compound	symmetry	system	functional	density of states within about 0.2 eV of the Fermi level [states/eV per atom]
BaLiSn	P63/mmc	-	HSE06	0.919
Ru2Sb2Y	I4/mmm	-	WC+SOC	0.476
InNV2	P6_3/mmc	on the lattice of Ti2InN	r2SCAN	0.911
Al4As3N	Pmm2	on the lattice of Ga4NAs3	PBEsol	0.040